1. Sc3Ni4Si4 [#71]: r²SCAN (ρλ)_max (worst transport axis) 33.9 ×10⁻¹⁶ Ω m²
2. V4Cr3Ir [#123]: r²SCAN (ρλ)_max (worst transport axis) 18.0 ×10⁻¹⁶ Ω m², spin polarisation of the current -30 %
3. Hf3Mn2Fe [P4/mmm]: r²SCAN (ρλ)_max (worst transport axis) 56.7 ×10⁻¹⁶ Ω m²
4. Ni7Pd2As2 [#2]: r²SCAN (ρλ)_max (worst transport axis) 27.0 ×10⁻¹⁶ Ω m²
5. Fe2Ir [#63]: r²SCAN (ρλ)_max (worst transport axis) 13.3 ×10⁻¹⁶ Ω m², spin polarisation of the current 56 %
6. Hf5ZrC4 [#12]: r²SCAN (ρλ)_max (worst transport axis) 36.4 ×10⁻¹⁶ Ω m²
7. Sc6TaO12 [#148]: r²SCAN (ρλ)_max (worst transport axis) 67.6 ×10⁻¹⁶ Ω m², spin polarisation of the current -97 %
8. Mg6RhCu5 [#65]: r²SCAN (ρλ)_max (worst transport axis) 10.1 ×10⁻¹⁶ Ω m²
9. Pt5IrSe12 [#12]: r2SCAN+rVV10 (ρλ)_max (worst transport axis) 111 ×10⁻¹⁶ Ω m²
10. EuNiSi2 [#63]: r²SCAN (ρλ)_max (worst transport axis) 30.3 ×10⁻¹⁶ Ω m²
11. NiCu5Zn [#8]: r²SCAN (ρλ)_max (worst transport axis) 7.92 ×10⁻¹⁶ Ω m²
12. PdAuAl4 [#123]: r²SCAN (ρλ)_max (worst transport axis) 10.9 ×10⁻¹⁶ Ω m²